Calculated properties

amorphous In-Ga-Zn oxide (In:Ga:Zn = 3:2:1), O atom (bonded to 1 In and 2 Ga; 2.70 Å from the defect) at an O vacancy holding two H (charge +2; as one H on metal and a hydroxyl; the missing O was bonded to 2 In and 2 Ga; nearest metals Ga at 1.7 Å, In at 2.3 Å, In at 2.4 Å, Ga at 2.6 Å and In at 3.5 Å)
functional: r2SCAN meta-GGA
remark: not checked against measurements; a learned potential made the glass; without the cell's charged background, about 0.2 eV higher per unit of positive charge; with the core hole its sign may differ
initial-state ΔBE(O 1s) vs. the O mean in the defect-free film: 0.16 eV
initial-state O 1s core-level binding energy shift relative to the same atom in the defect-free structure: 0.02 eV

near-interface Ge dangling bond (back bonds: 2 Ge, 1 O) in HfO2 on Ge(001), 0.4 Å into the Ge from interface 2, the lower (001) face of Ge against HfO2, total charge 0, reaction: Ge-H → H in one of that atom's back bonds
functional: HISS
remark: one path at one site in one model; not checked against measurements
forward reaction barrier: 1.72 eV
E_a,rev: 0.66 eV
reaction energy, ΔE: 1.06 eV

one F atom on free-standing graphene with a four-atom hole (one C and its three neighbours) whose 6 rim atoms each carry one H
functional: r2SCAN+rVV10
remark: only between two bound sites, not for getting free; leaving the opening costs more
ΔE_ZPE for permeation through the sheet, starting from the adsorption site: -0.04 eV

diamond cubic Si, C at a substitutional site complexed with C at a substitutional site, μ_tot(q = 0) = 0 μB, μ_tot(q = -1) = 1 μB
functional: DD-r2SCAN
remark: the spin is unsure; may be a broken-symmetry spin state; the pair isn't bound at some charges; from an extrapolated curve; such barriers missed their lab check, and real ones can be far lower
E_b,p (classical, CC diagram, q = -1 before capture): 0.62 eV